DFT results

Cd1 Hg2 S6 Zn3 (P3m1), neutral Hg vacancy (VHg) (site 1 of 2), relative to the pure elements, supercell of 48 atoms / PET-OMAD-S (machine-learned potential) / formation energy E_f 1.90 eV
Rh3NiAl4 (P4/mmm), neutral Al-on-Ni antisite, 32-atom cell, from the pure elements / PET-OMat-S (machine-learned potential) / formation energy E_f 1.70 eV
Sc2AuAl3 (R-3m), neutral C interstitial, 24-atom cell, from the pure elements / r2SCAN+SOC (remark: doubtful: it includes the strain energy of another functional's geometry) / formation energy E_f 1.27 eV
Ge1 N8 Si3 Sn2 (R3m), neutral N vacancy (VN) (next to 1 Ge and 3 Si), relative to the pure elements, supercell of 28 atoms / r2SCAN+rVV10 / formation energy E_f 3.61 eV
Cu3 Mg2 Zn1 (P6_3/mmc), neutral antisite Mg on the Zn sublattice (MgZn), relative to the pure elements, supercell of 36 atoms / LDA (remark: doubtful: it includes the strain energy of another functional's geometry) / formation energy E_f 0.59 eV
P2 Sc1 Zr1 (R-3m), neutral Sc vacancy (VSc), relative to the pure elements, supercell of 52 atoms / PBEsol (remark: doubtful) / formation energy E_f 4.28 eV
YbB2 (ytterbium diboride) (P6/mmm), neutral Yb vacancy (VYb), B-rich environment, 54 atoms per supercell / OFR2 (remark: doubtful: it includes the strain energy of another functional's geometry) / formation energy E_f 2.30 eV
Sc6AlSn (P4/mmm), neutral Al-on-Sc antisite (next to 8 Sc and 4 Sn), 32-atom cell, from the pure elements / SevenNet-0 (machine-learned potential) / formation energy E_f -0.32 eV
Ag1 Ni6 S8 (R-3), neutral S self-interstitial (S(i)), relative to the pure elements, supercell of 30 atoms / LDA (remark: doubtful: it includes the strain energy of another functional's geometry) / formation energy E_f 0.44 eV
K4Ta3BiO12 (Im-3m), neutral Ta vacancy, 40-atom cell, from the pure elements / r²SCAN / formation energy E_f 19.43 eV
Al3 Co3 Ga1 (R-3m), neutral antisite Al on the Ga sublattice (AlGa), relative to the pure elements, supercell of 28 atoms / LDA (remark: doubtful: it includes the strain energy of another functional's geometry) / formation energy E_f -0.36 eV
In3Ga2AlAs6 (Pmm2), neutral Ga vacancy, 24-atom cell, from the pure elements / PBEsol (remark: doubtful) / formation energy E_f 3.15 eV
Ga1 Ge3 Te4 Y8 (R-3m), neutral antisite Te on the Y sublattice (TeY) (next to 3 Ge and 3 Te), relative to the pure elements, supercell of 32 atoms / HSE06 (remark: doubtful: it includes the strain energy of another functional's geometry) / formation energy E_f 2.75 eV
Ti2SiMoC4 (P3m1), neutral Ti vacancy (site 2 of 4), 48-atom cell, from the pure elements / HSE06 (remark: doubtful: it includes the strain energy of another functional's geometry) / formation energy E_f 6.82 eV
N5 Nb2 Ta3 (P-6m2), neutral Nb vacancy (VNb), relative to the pure elements, supercell of 40 atoms / r2SCAN+SOC / formation energy E_f 3.97 eV
Zr2Cu2Ga3 (P21/m), neutral Ga vacancy (3-fold site), 28-atom cell, from the pure elements / PET-OMAD-S (machine-learned potential) / formation energy E_f 1.94 eV
AlPSSe3 (P1), neutral Se-on-S antisite, 36-atom cell, from the pure elements / HSE06 / formation energy E_f 0.26 eV
Mo3 Se5 Te3 W1 (Pm), neutral Mo vacancy (VMo) (site 2 of 3), relative to the pure elements, supercell of 24 atoms / r2SCAN+rVV10 / formation energy E_f 3.98 eV
AgIn3Sb2Te2 (P-4m2), neutral Sb-on-Ag antisite, 32-atom cell, from the pure elements / LDA (remark: doubtful: it includes the strain energy of another functional's geometry) / formation energy E_f 1.62 eV
Ca5 S8 Y3 (R-3m), neutral N interstitial defect (N(i)), relative to the pure elements, supercell of 32 atoms / r²SCAN (remark: doubtful) / formation energy E_f 0.56 eV
Ga1 Pt4 Sn1 (P4/mmm), neutral antisite Pt on the Sn sublattice (PtSn), relative to the pure elements, supercell of 24 atoms / r²SCAN / formation energy E_f 2.37 eV
Cd1 Mg1 O4 Zn2 (Cmmm), neutral antisite Mg on the Cd sublattice (MgCd), relative to the pure elements, supercell of 32 atoms / BEEF-vdW (remark: doubtful: it includes the strain energy of another functional's geometry) / formation energy E_f -4.05 eV
Al8 Fe4 Tb1 (I4/mmm), neutral Fe vacancy (VFe), relative to the pure elements, supercell of 26 atoms / MACE-MPA-0 (machine-learned potential) / formation energy E_f 1.79 eV
Al10 Cu2 Pt3 (C2/m), neutral Al self-interstitial (Al(i)), relative to the pure elements, supercell of 45 atoms / r²SCAN (remark: doubtful) / formation energy E_f 0.00 eV
Mo2 S7 Te1 Ti2 (P3m1), neutral antisite Te on the S sublattice (TeS) (site 6 of 7), relative to the pure elements, supercell of 36 atoms / MACE-MPA-0 (machine-learned potential) (remark: doubtful: it includes the strain energy of another functional's geometry) / formation energy E_f 1.20 eV
Pt9 Sc2 V1 (P4/mmm), neutral antisite Pt on the Sc sublattice (Pt(Sc)), relative to the pure elements, supercell of 24 atoms / r²SCAN (remark: doubtful: it includes the strain energy of another functional's geometry) / formation energy E_f 4.61 eV
Ba1 Ga1 In1 Mg2 (I4mm), neutral Mg vacancy (VMg), relative to the pure elements, supercell of 25 atoms / MS-PBEl (remark: doubtful: it includes the strain energy of another functional's geometry) / formation energy E_f 1.51 eV
Pt8 Sr3 Y1 (Cm), neutral Sr vacancy (VSr) (next to 12 Pt and 4 Sr), relative to the pure elements, supercell of 36 atoms / PBEsol / formation energy E_f 2.10 eV
Be2 Se1 Te1 (P-4m2), neutral Be self-interstitial (Be(i)), relative to the pure elements, supercell of 32 atoms / r²SCAN / formation energy E_f 4.52 eV
Ba4 Se1 Te3 (Cmmm), neutral Te vacancy (VTe) (site 2 of 2), relative to the pure elements, supercell of 32 atoms / LDA (remark: doubtful: it includes the strain energy of another functional's geometry) / formation energy E_f 4.03 eV
Ba2 Pd4 Sb3 Sc1 (P-4m2), neutral Sb vacancy (VSb) (4-fold site), relative to the pure elements, supercell of 30 atoms / HSE06 (remark: doubtful: it includes the strain energy of another functional's geometry) / formation energy E_f 4.00 eV
Al3 Sn1 V12 (Pmmm), neutral vanadium vacancy (Vac(V)) (site 1 of 5), relative to the pure elements, supercell of 32 atoms / LDA (remark: doubtful: it includes the strain energy of another functional's geometry) / formation energy E_f 2.72 eV